Calculated properties

splitting of surface-bound AlH(Me-amd) into AlH and Me-amd adsorbates on the (0001) face of cobalt, Me-amd: N,N'-dimethylacetamidinate; optB88-vdW//rev-vdW-DF2 (remark: this method puts whole depositions too far uphill); reaction energy (each species adsorbed separately): 0.83 eV
bixbyite-structure In2O3(111) fluorinated to 10.1 F per nm², etch step HBr(g) → Br (on 1 In) + H (on 1 O) (HBr splitting its H-Br bond, starting over In and O), 1.78 nm² surface cell; rev-vdW-DF2//r2SCAN+rVV10 (remark: not checked against measurements; the surface has many forms, and lower ones may exist); reaction energy (from the separated reactants to the product): -0.85 eV
Cu(CH3C(O)CHC(CH2)O)* → Cu* + CH3C(O)CHC(CH2)O* at the Al/Cu-terminated η2-CuAl(001) surface, with axes labelled so that b < c < a; optB88-vdW//rev-vdW-DF2 (remark: this method puts whole depositions too far uphill); reaction energy (each species adsorbed separately): -0.17 eV
the reaction HfF4* + SiI3* → HfF3* + SiFI3* on Si-terminated HfSi(210) (axes b < c < a); r2SCAN+rVV10//rev-vdW-DF2 (remark: this method puts whole depositions too far uphill; an adsorbate has partly split); reaction energy (each species adsorbed separately): 1.08 eV